DFT results

In experiments on SnO2 (P42/mnm), the electron affinity is 4.8 eV. According to r²SCAN, rutile SnO2(110) surface in P4_2/mnm (thickness t = 6.8 Å) has an electron affinity of 6.41 eV.

According to PBE, CdSb4(001) surface in P2_1/c (thickness t = 13.6 Å) has an electron affinity of 4.62 eV.

Experiment gives SiO2 (phase not stated) an electron affinity of 0.9 eV. According to PBEsol+D3(BJ), α-quartz SiO2(0001) surface (thickness t = 12.7 Å) has an electron affinity of 4.46 eV.

At the PBEsol level, ordered AlP0.5As0.5(11-20) surface in R3m (thickness t = 9.9 Å) shows an electron affinity of 4.67 eV.

Experiment gives InP (F-43m) an electron affinity of 4.38 eV (p-type). According to PBE+D3, WZ InP(10-10) surface (thickness t = 3.6 Å) has an electron affinity of 3.27 eV.

According to PBE, InAl2NP2(11-20) surface in P3m1 (thickness t = 5.6 Å) has an electron affinity of 4.46 eV.

At the PBE level, the (11-20) surface of KYS2 in R-3m (8.1 Å film) shows an electron affinity of 2.18 eV.

At the r²SCAN+D3(BJ) level, a nanosheet of BiSbSe3 in R3m (1L) (remark: doubtful) shows an electron affinity of 4.86 eV.